Computed values

With r2SCAN with semicore states, we obtain for an O atom (bonded to 3 In and 1 Ga at 1.97 to 2.37 Å) in amorphous In-Ga-Zn oxide (In:Ga:Zn = 2:2:1) (defect-free, quenched sample 8) (remark: such values missed their lab check; a learned potential made the glass) an oxygen-17 quadrupolar coupling C_Q of -1.19 MHz.